When Gd4RhCd in F-43m is calculated with DFT (r2SCAN), the E_f is -0.46 eV/atom. We ran r²SCAN+rVV10 on CsMnCmSe3 in #63 and found that its E_f is -1.63 eV/atom. When C15H11Cl2NO4 in #2 is calculated with r²SCAN+rVV10, the E_f is -0.17 eV/atom. We ran r²SCAN+U+rVV10 on C14H26MnO20S2 in P-1 and found that its E_f is -0.85 eV/atom. We ran r²SCAN+rVV10 on C12H7Br3O in #2 and found that its E_f is 0.00 eV/atom. When YGe2 in #8 is calculated with DFT (r2SCAN), the E_f is -0.61 eV/atom. When CsGaBP2O8(OH) in #14 is calculated with DFT (r2SCAN), the E_f is -2.33 eV/atom. When Ni2CuAu in I-4m2 is calculated with DFT (r2SCAN), the E_f is 0.08 eV/atom. When CsCeGeS4 in #11 is calculated with r²SCAN+rVV10, the E_f is -1.51 eV/atom. We ran DFT (r2SCAN) on ZnGe2As3 in Cc and found that its E_f is -0.05 eV/atom. We ran r²SCAN+U on Pr2NiZrO6 in P21/c and found that its E_f is -3.25 eV/atom. When CoPdSi4 in #166 is calculated with DFT (r2SCAN), the E_f is -0.30 eV/atom. We ran DFT (r2SCAN) on Y3Rh5Ga2 in P4/mbm and found that its E_f is -0.87 eV/atom. When Li3ClF2 in #71 is calculated with DFT (r2SCAN), the E_f is -2.78 eV/atom. We ran DFT (r2SCAN) on MgHfP2 in #166 and found that its E_f is -1.06 eV/atom. When CuAgAu2 in #123 is calculated with DFT (r2SCAN), the E_f is -0.02 eV/atom.